First-principles data

Q: What does DFT (LDA) give for hafnium tungstate (space group No. 164)?
A: The formation enthalpy is -2.80 eV atom⁻¹.

Task: estimate the PET-OMat-S (machine-learned potential) result for YPtGe3 (space group No. 107).
Answer: Hill shear modulus 18.81 GPa, VRH-averaged elastic modulus E 52.91 GPa, second-order elastic constant C11 132.4 GPa, second-order elastic constant C12 81.89 GPa, second-order elastic constant C13 71.21 GPa and second-order elastic constant C33 135.3 GPa

Task: estimate the HISS+SOC result for CsMgAgS2 (space group No. 67) (+1.5% (010) biaxial strain).
Answer: lowest q = 0 optical phonon frequency ν_opt (minus sign if imaginary) 23.53 1/cm

Task: estimate the DFT-PBEsol result for Co5Al4Ge (space group P4/mmm) (+0.5% uniaxial strain along [001]).
Answer: lowest q = 0 optical phonon frequency ν_opt (minus sign if imaginary) 90.45 1/cm